{"formula": "Si(100)-(2×1), with one Br on each dimer atom", "case": "etch step F2(g) → F (on a further Br) + F (on the site's neighbour Br), with the surface's Si-Br parted (the first reaction of F2 near the Si-Si back bond of (*Si)2SiBr2; once the site has reacted with 1 Br2), 1.18 nm² cell", "xc": "r2SCAN+rVV10", "remark": "includes the strain of a crowded layer; one ligand starts as a bridge to another atom", "ZPE(adsorbed reactant state) − ZPE(separated reactants) [eV]": 0, "ZPE(product) − ZPE(separated reactants) [eV]": 0.03}
{"formula": "clean Ge(001)-2×1", "case": "reaction Si3H8(g) → SiH(SiH3)2* + H* (dissociative adsorption; SiH(SiH3)2 goes to the Sn atom and H to the Ge atom) at the two atoms of one dimer (bare Ge and bare Sn), 2.56 nm² cell", "xc": "r2SCAN+rVV10", "change in the pre-reaction adsorption energy on including ZPE [eV]": 0.00}
{"formula": "HfF4(100) facet", "case": "ligand transfer F* + Sn(acac)2 → acac* + SnF(acac), which hands acac to a top Hf atom (originally bonded to 6 F), surface unit cell of 1.52 nm²", "xc": "r2SCAN+rVV10", "ZPE contribution to the adsorption energy of the unreacted adsorbed state [eV]": 0, "ZPE(separated products) − ZPE(separated reactants) [eV]": 0.01}